(1 0 0)-oriented L12 Ir3Sc surface (space group Pm-3m), a half-occupied layer of Ir termination above ScIr | r2SCAN | azimuthally averaged tensile surface stress 1.4 N/m